Li1 Nd1 O12 P4 in C2/c, #15; DFT-r2SCAN; nearest neighbours (P–O): 1.48 Å; nearest neighbours (Li–O): 1.95 Å; nearest neighbours (Nd–O): 2.39 Å
Hf3 S8 Sn2 in C2/m, #12; DFT-r2SCAN; electron mass within layers: 0.57 m_e; electron density of states mass: 0.70 m_e; effective density of conduction states at 300 K: 1.5e+19 per cm³; distance to the next conduction band: 0.55 eV; hole mass: 0.55 m_e; hole mass within layers: 0.58 m_e
LiCdCl3 in P21/m; r²SCAN+rVV10; energy of formation: -1.7 eV per atom
Bi1 Ru2 Y6 in Immm, #71; DFT-r2SCAN; energy of formation: -0.5 eV per atom